Computed values

Calculations on CsYCdF6 (Imma) with r2SCAN yield an energy offset between the first and second valence bands of 0.54 eV.
Calculations on barium hafnium vanadium oxide (BaHfV2O8) (P-3m1, No. 164) with r2SCAN yield an energy offset between the first and second valence bands of 0.11 eV.
With r2SCAN, we obtain for Na3Ag3CdCl8 (R-3m) an energy offset between the first and second valence bands of 0.00 eV.
With r2SCAN+rVV10, we obtain for rubidium praseodymium promethium sulfide (Rb3PrPm2S6) (C2/m, No. 12) an energy offset between the first and second valence bands of 0.00 eV.